DFT results

[r2SCAN meta-GGA] 3C-SiC in F-43m, Cd on C's site, charge +1, 3 unpaired electrons: direction-independent on-site spring constant k of cadmium = 17.0 eV/Å²
[DFT (PBEsol)] alpha-Al2O3 in R-3c, Cd on Al's site, charge -1: Cd self-force constant along the softest principal axis = 10.9 eV/Å², intermediate principal on-site spring constant k_mid of cadmium = 23.7 eV/Å², on-site force constant of Cd along the stiffest direction = 23.7 eV/Å²
[r2SCAN meta-GGA] cubic C in Fd-3m, substitutional cadmium (CdC), charge +1, 3 unpaired electrons: direction-independent on-site spring constant k of cadmium = 36.7 eV/Å²